[PBE0-D3(BJ)//ωB97X-D3(BJ)] the gas-phase dissociation Rh(CO)(PH3) → Rh(CO) + PH3 (remark: not checked against measurements): bond dissociation energy at 0 K = 1.46 eV
[B2GP-PLYP-D3(BJ)//ωB97X-D3(BJ)] gas-phase dissociation Te(SiMe3)2 → Te(SiMe3) + SiMe3 (remark: not checked against measurements): bond dissociation energy at 0 K = 2.99 eV
[PBE0-D3(BJ)//ωB97X-D3(BJ)] gas-phase dissociation c-C4H2F6 → C4H2F5 (SMILES F[C]1CC(F)(F)C1(F)F) + F, parent molecule: 1,1,2,2,3,3-hexafluorocyclobutane (remark: not checked against measurements): bond dissociation energy at 0 K = 4.88 eV
[B2GP-PLYP-D3(BJ)//ωB97X-D3(BJ)] gas-phase dissociation HNEtMe → C2H5 + NHMe, parent molecule: ethylmethylamine (remark: not checked against measurements): bond dissociation energy at 0 K = 3.35 eV
[B2GP-PLYP-D3(BJ)//ωB97X-D3(BJ)] InOI → InI + O (gas phase) (remark: not checked against measurements): bond dissociation energy at 0 K = 2.36 eV
[CCSD(T)//ωB97X-D3(BJ)] gas-phase dissociation InH3(NMe3) → InH2(NMe3) + H (remark: not checked against measurements): bond dissociation energy at 0 K = 3.20 eV
[PBE0-D3(BJ)//ωB97X-D3(BJ)] Pt(OAc)(g) dissociating to Pt(g) and OAc(g) (remark: not checked against measurements; a ground state's spin is unsure): bond dissociation energy at 0 K = 2.84 eV
[ωB97M-V//ωB97X-D3(BJ)] gas-phase dissociation AlH2(nPr) → AlH(nPr) + H (remark: not checked against measurements): bond dissociation energy at 0 K = 3.65 eV
[B2GP-PLYP-D3(BJ)//ωB97X-D3(BJ)] gas-phase dissociation Al(iPr)Cl → Al(iPr) + Cl (remark: not checked against measurements): bond dissociation energy at 0 K = 3.69 eV
[PBE0-D3(BJ)//ωB97X-D3(BJ)] gas-phase dissociation InMe3(OMe2) → InMe2(OMe2) + CH3 (remark: not checked against measurements): bond dissociation energy at 0 K = 2.71 eV
[ωB97M-V//ωB97X-D3(BJ)] RhHF2 → RhHF + F (gas phase) (remark: not checked against measurements): bond dissociation energy at 0 K = 3.83 eV
[r2SCAN-D4//ωB97X-D3(BJ)] NbF2Cl2 → NbF2Cl + Cl (gas phase) (remark: not checked against measurements): bond dissociation energy at 0 K = 4.23 eV
[B2GP-PLYP-D3(BJ)//ωB97X-D3(BJ)] gas-phase dissociation InBr3(SMe2) → InBr2(SMe2) + Br (remark: not checked against measurements): bond dissociation energy at 0 K = 3.43 eV
[B2GP-PLYP-D3(BJ)//ωB97X-D3(BJ)] the gas-phase dissociation nPrNH2 → NH2CH2CH2 + CH3, parent molecule: propylamine (remark: not checked against measurements): bond dissociation energy at 0 K = 3.68 eV
[B2GP-PLYP-D3(BJ)//ωB97X-D3(BJ)] the gas-phase dissociation HfCl3(NEt2) → HfCl3 + NEt2 (remark: not checked against measurements): bond dissociation energy at 0 K = 4.37 eV
[r2SCAN-D4//ωB97X-D3(BJ)] gas-phase dissociation InMe2(OtBu) → InMe(OtBu) + CH3 (remark: not checked against measurements): bond dissociation energy at 0 K = 2.30 eV
[r2SCAN-D4//ωB97X-D3(BJ)] gas-phase dissociation FeCp(SiH3)(CO) → Fe(SiH3)(CO) + Cp (remark: not checked against measurements): bond dissociation energy at 0 K = 3.47 eV
[r2SCAN-D4//ωB97X-D3(BJ)] TaOI2 → TaOI + I (gas phase) (remark: not checked against measurements; includes a large, rough spin-orbit shift; a ground state's spin is unsure): bond dissociation energy at 0 K = 3.82 eV
[ωB97M-V//ωB97X-D3(BJ)] the gas-phase dissociation GeCl2(NEt2) → GeCl2 + NEt2 (remark: not checked against measurements): bond dissociation energy at 0 K = 1.13 eV
[PBE0-D3(BJ)//ωB97X-D3(BJ)] the gas-phase dissociation SiH(NHMe) → SiH + NHMe (remark: not checked against measurements): bond dissociation energy at 0 K = 4.18 eV
[ωB97M-V//ωB97X-D3(BJ)] vapor-phase SnCl3(OCH2CF3) splitting into neutral SnCl3 and OCH2CF3 fragments (remark: not checked against measurements): bond dissociation energy at 0 K = 3.14 eV
[B2GP-PLYP-D3(BJ)//ωB97X-D3(BJ)] gas-phase dissociation PGMEA → CH3OCH2CH(CH3)OCO + CH3, parent molecule: 1-methoxy-2-propyl acetate (remark: not checked against measurements): bond dissociation energy at 0 K = 3.90 eV
[B2GP-PLYP-D3(BJ)//ωB97X-D3(BJ)] vapor-phase LaCl2(NCO) splitting into neutral LaCl2 and NCO fragments (remark: not checked against measurements): bond dissociation energy at 0 K = 5.30 eV
[PBE0-D3(BJ)//ωB97X-D3(BJ)] NHBr2 → NHBr + Br (gas phase) (remark: not checked against measurements): bond dissociation energy at 0 K = 1.59 eV
[B2GP-PLYP-D3(BJ)//ωB97X-D3(BJ)] SiCl(NH3) → Si(NH3) + Cl (gas phase) (remark: not checked against measurements): bond dissociation energy at 0 K = 4.26 eV
[PBE0-D3(BJ)//ωB97X-D3(BJ)] IrO2F2 → IrOF2 + O (gas phase) (remark: not checked against measurements): bond dissociation energy at 0 K = 3.13 eV
[ωB97M-V//ωB97X-D3(BJ)] TaOBr → TaBr + O (gas phase) (remark: not checked against measurements; a ground state's spin is unsure): bond dissociation energy at 0 K = 7.73 eV
[PBE0-D3(BJ)//ωB97X-D3(BJ)] unimolecular decomposition of Si2Br6 to 2 SiBr3 in the gas phase, parent molecule: hexabromodisilane (remark: not checked against measurements): bond dissociation energy at 0 K = 3.04 eV
[PBE0-D3(BJ)//ωB97X-D3(BJ)] gas-phase dissociation ZnEt2(AsH3) → ZnEt(AsH3) + C2H5 (remark: not checked against measurements): bond dissociation energy at 0 K = 2.69 eV
[ωB97M-V//ωB97X-D3(BJ)] the gas-phase dissociation BiCl → Bi + Cl (remark: not checked against measurements): bond dissociation energy at 0 K = 3.13 eV
[CCSD(T)//ωB97X-D3(BJ)] gas-phase dissociation InH2Et → InHEt + H (remark: not checked against measurements): bond dissociation energy at 0 K = 3.01 eV
[r2SCAN-D4//ωB97X-D3(BJ)] the gas-phase dissociation Ta(SiMe3)Cl4 → Ta(SiMe3)Cl3 + Cl (remark: not checked against measurements): bond dissociation energy at 0 K = 4.02 eV